Formula  System  Theory  Remark  Activation barrier for moving 10 Å from the ground-state site [eV]
an extra K atom in amorphous SrTiO3  charge +1, mean over cells  DD-PBE0 on r²SCAN geometries  not checked against measurements; a learned potential made the glass; a lower path may be missing  2.12